{"formula": "tetragonal Zr₂CN", "sg": "#123", "xc": "DFT (PBE)", "remark": "doubtful: it includes the strain energy of another functional's geometry", "energy of mixing from ZrN and ZrC in the Fm-3m structure [meV/atom]": -47.77}
{"formula": "cubic Zr₄C₃N", "sg": "#221", "xc": "PW91", "energy of mixing from ZrN and ZrC in the Fm-3m structure [meV/atom]": -39.49}